First-principles data

## 4H-silicon carbide (space group P6_3mc), C_{Si}-S_{C}
HSE06 results
remark: C_Si–S_C can rearrange into a lower defect; shallow levels aren't counted
lowest stable charge state: 0 e